DFT results

the reaction CH3CH2OH* → CH3CH2O* + H* on Ru(0001) by r2SCAN+rVV10//rev-vdW-DF2 (remark: the same calculation in rev-vdW-DF2 missed its lab check) → energy barrier for the surface reaction from the adsorbed initial state 0.77 eV, transition-state energy relative to the gas-phase reactant -0.25 eV
elementary step cyclo[C(CH₂CH₃)CH₂CH₂CH₂CH₂CH₂]* → cyclo[C(CH₂CH₃)CH₂CH₂CH₂CH₂CH]* + H* on the Mo(321) surface by rev-vdW-DF2 (remark: this method missed its lab check) → energy barrier for the surface reaction from the adsorbed initial state 0.20 eV